amorphous In-Ga-Zn-O (In:Ga:Zn = 1:1:4), O atom (neighbours Ga at 1.86 Å (which has 4 O), Zn at 1.97 Å (4 O), In at 2.06 Å (5 O)), quenched sample no. 1, free of defects, convolved with a 1 eV broadening function, energies calibrated on the observed peak of ZnO by r2SCAN with a full core hole (remark: not checked against measurements; a learned potential made the glass) -> O K-edge absorption intensity at the top of peak 1 of 4 (as a cross section) 1.03 Mb, oxygen K-edge photoabsorption cross section at peak 2 of 4 0.90 Mb, oxygen K-edge X-ray absorption cross section at peak 3 of 4 0.39 Mb, absolute height of the 4th of 4 oxygen K-edge XAS peaks 0.43 Mb